DFT results

[optB86b-vdW] magnesium lanthanum nitride (MgLa2N2) (I4/mmm, tetragonal): calculated energy band gap = 0.00 eV